Simulation summary

Compound  Symmetry  Functional  ΔH_f [eV/atom]
In2CdBa3  P-3m1, no. 164  DFT (PBE)  -0.40
LiNaH2  R-3m, no. 166  DFT (r2SCAN)  -0.33